First-principles data

Within B2GP-PLYP-D3(BJ)//ωB97X-D3(BJ), gaseous GaH(NEtMe) (name: (ethylmethylamido)hydridogallium) (remark: not checked against measurements) is found to have an ionisation energy (vertical) of 7.51 eV, an adiabatic ionisation energy of 6.25 eV, an E(neutral) − E(anion) with both at the neutral equilibrium geometry of 0.66 eV, an adiabatic EA of 1.25 eV and an anion vertical electron detachment energy (VEDE) of 1.61 eV.
An O atom (of a hydroxyl; neighbours Zn at 1.96 Å (which has 4 O), In at 2.13 Å (5 O); H at 0.979 Å; 0.98 Å from the defect) at interstitial H (charge +1; as a hydroxyl; nearest metals Zn at 2.3 Å, In at 2.5 Å, Zn at 2.6 Å, In at 2.7 Å and Zn at 3.2 Å) in non-crystalline In–Ga–Zn oxide with [In]:[Ga]:[Zn] = 1:1:2 (1 eV broadening applied, energy calibrant: measured ZnO peak) was studied in LAK with a full core hole on r²SCAN geometries (remark: such values missed their lab check; a learned potential made the glass), where its O K-edge absorption onset at a cross section of 0.25 Mb equals 533.15 eV, its spectral centroid E_c of the oxygen K-edge absorption in the range 528 to 548 eV equals 539.35 eV and its energy position E_max of the only O K-edge XAS maximum equals 538.1 eV.
Within HSE06 on r²SCAN geometries, silicon (space group Fd-3m) with a substitutional thallium concentration of 1.5×10²¹ atoms/cm³ (3.12 at.%) (non-SOC calculation, ordered array of neutral impurities, host at its undoped r2SCAN lattice constants) (remark: not checked against measurements) is found to have a shift of the valence band maximum on doping, referenced to the host atomic cores of 0.380 eV, an unfolded spectral weight of the valence band maximum of 77 %, a fraction of the valence band edge state on thallium of 12 %, a CBM shift upon doping, with host-core alignment of 0.086 eV, a band-unfolding weight of the CBM state of 96 % and a Tl contribution to the conduction band minimum of 4.4 %.
Tricarbonyl(trimethylenemethane)ruthenium adsorbed on a full inhibitor layer of 2,2,6,6-tetramethyl-3,5-heptanedione (enol) (bound by Hthd + NH2* → C11H19O2* + NH3; 1.7 per nm²) on amorphous Si3N4 with 4.3 NH2 and 4.3 NH per nm² (1.16 nm² cell) was studied in ωB97M-V//r²SCAN+rVV10 (remark: not checked against measurements; one patch of a glass that a learned potential made; the slab has a lower form), where its adsorption energy of the intact molecule, negative when bound equals -0.59 eV.
Within ωB97M-V//ωB97X-D3(BJ), the reaction SiBrI2⁺(g) → SiBrI(g) + I⁺(g) (remark: not checked against measurements) is found to have a dissociation energy at 0 K of 4.33 eV.
Within ωB97M-V/SMD//B3LYP-D4, the reaction of OH⁻ with GeH(GeH3)2-H (a germanium cluster model) in water that breaks the Ge–H bond (1 further explicit water, etchant at 1 mol/L, direct path with no adduct) (remark: this method missed its lab check; no saddle was found, so a constrained structure stands in for it; with so few waters the separated reactants lie too high, so the etchant seems too reactive) is found to have an electronic energy of the first transition state relative to the separated reactants (Ge-O forms and Ge-H breaks) of 61.7 kJ/mol.
Br incorporated on the N sublattice (Br_N) in α-gallium nitride was studied in DD-RSH-CAM, where its r_min(Br–Ga), charge state q = +2 equals 2.40 Å and its Br displacement from the ideal lattice site, charge state +2 equals 0.10 Å.
Within HSE06 ΔSCF on r²SCAN+rVV10 geometries, a C atom (in C4H10AlO4; bonded to H, O and 2 C) of the adsorbed product of the step O-AlMe(OiPr)* + O3 → O-Al(OiPr)(CH2-OOOH)* (earlier: AlMe2(OiPr) monomer binds at O-H and loses Me as CH4) on hydroxylated α-cristobalite SiO2(101) (single silanols, 4.9 OH/nm²) (coverage 0.61 × 10¹⁴ cm⁻²) (remark: not checked against measurements; the product may have lower forms) is found to have a C 1s XPS chemical shift vs. C bonded to H, O and 2 C in gaseous dimethylaluminium isopropoxide of 0.00 eV.
Within ωB97X-D3(BJ), the addition channel of the gas-phase MoO2Br2 + HCHO reaction leading to Mo(HCOO)(OH)Br2 is found to have a transition-state entropy at 298 K and 1 bar (relative to the separated reactants, triplet path, step 2 of 2) of -150.3 J/(mol K) and a zero-point contribution to the transition-state enthalpy (relative to the separated reactants, triplet path, step 2 of 2) of -6.4 kJ/mol.
Within ωB97M-V/C-PCM//B3LYP-D4, the aqueous cleavage of the Si-O bond of Si(OH)2-O in the ring Si(OH)2O(SiH2O)3 (a cluster model of SiO2) by HF2⁻ (3 further explicit waters, etchant at 1 mol/L, associative path) (remark: this method missed its lab check) is found to have a Gibbs free energy barrier at 25 °C (largest rise from the reactants or any preceding minimum) of 43.7 kJ mol⁻¹ and a per-bond log10 TST rate (rate in s⁻¹) for 1 M etchant at T = 25 °C of 5.1.
the first transition state in the aqueous cleavage of the Si-H bond of Si(GeH3)(SiH3)(OH)-H (a cluster model of SiGe) by HF (3 further explicit waters, etchant at 1 mol/L, associative path; at this point: Si-F forms and 2 H transfers) was studied in B3LYP-D4/C-PCM, where its internuclear distance of the scissile Si–H bond to the leaving group equals 1.480 Å, its magnitude of the imaginary frequency ν‡ equals 469 1/cm, its incipient Si–F bond length equals 2.054 Å and its angle between the forming bond and the leaving-group bond equals 81 deg.
Within r²SCAN+rVV10, the reaction Si-C + H2O → Si-OH + H-C of one molecule with one Si-C bond in OSG network (SiCOH) of composition Si32C16O48H32 whose bridging units are 25% CH2 (in the TS for one 1.84 Å bond picked for low TS energy, with 2 O and 2 C on the attacked Si and 2 H and 2 Si on the leaving C, whose other bonds make 105°, 113° and 122° with the reacting bond) (remark: the glass is a bond-switching model) is found to have an imaginary frequency (rest of the glass fixed) of 1124 1/cm, a Si···C separation of the attacked centre and the leaving atom of 2.22 Å, a Si(attacked)–O(molecule) distance of 1.83 Å, a distance between the attacking molecule's oxygen and the transferring hydrogen of 1.22 Å and a distance between the leaving-group carbon and the transferring hydrogen of 1.37 Å.
A Zn atom (bonded to 4 O; 3.30 Å from the defect) at an O vacancy holding two H (charge 0; as two H on metals; the missing O was bonded to 1 Ga and 3 Zn; nearest metals Zn at 2.0 Å, Zn at 2.1 Å, Ga at 2.6 Å, Zn at 2.8 Å and Zn at 3.3 Å) in amorphous In-Ga-Zn oxide (In:Ga:Zn = 1:3:6) was studied in LAK on r²SCAN geometries (remark: such values missed their lab check; a learned potential made the glass), where its C_Q (e²qQ/h) of ⁶⁷Zn equals 27.7 MHz.
K incorporated on the C sublattice (K_C) in 3C-silicon carbide was studied in DFT-r2SCAN, where its r_min(K–Si), charge state q = 0 equals 2.68 Å and its K displacement from the ideal lattice site, charge state 0 equals 0.04 Å.
Within r²SCAN+rVV10, the reaction [C5H4N]* + Hf(NMe2)4 → NMe2* + [C5H4N]Hf(NMe2)3* (Hf(NMe2)4 = tetrakis(dimethylamido)hafnium) at a full inhibitor layer of pyridine (bound by pyridine → C5H4N* + ½ H2; 4.5 per nm²), less one molecule per cell, on bare TiN(100) (1.78 nm² cell) (remark: not checked against measurements; from a constrained structure, not a true saddle) is found to have a TS energy relative to separated reactants of 2.51 eV.
An In atom (bonded to 5 O at 2.03 to 2.27 Å) in low-density a-InGaZnO4 model with ρ = 5.53 g·cm⁻³ (pristine, quenched model 5) was studied in DFT-r2SCAN (remark: such values missed their lab check, which had only other elements; a learned potential made the glass), where its ¹¹⁵In quadrupolar coupling constant C_Q equals -244 MHz and its asymmetry parameter of the nuclear quadrupole interaction equals 0.35.